crystal & space group & system & functional & remark & result \\
\hline
Y6Si2AsTe3 & P-1, triclinic & - & r²SCAN & - & density of electronic states g(E) within roughly 0.4 eV on either side of the Fermi level 0.223 states/eV per atom \\
ZrP (zirconium monophosphide) & R3m, rhombohedral & neutral vacancy on the phosphorus sublattice (site 1 of 2), 28-site supercell & SG4 & - & density of electronic states g(E) within roughly 0.4 eV on either side of the Fermi level 0.399 states/eV per atom \\
L12 Rh3Nb & - & - & vdW-DF-cx & - & density of electronic states g(E) within roughly 0.4 eV on either side of the Fermi level 0.611 states/eV per atom \\
NiIrMnV & Pmmm, orthorhombic & neutral manganese-on-iridium antisite defect, 32-site supercell & PBEsol & doubtful & density of electronic states g(E) within roughly 0.4 eV on either side of the Fermi level 0.863 states/eV per atom; spin polarisation in the vicinity of the Fermi level -5.54 %; total spin moment per cell 11.5 μ_B; maximum local spin moment 2.037 μ_B \\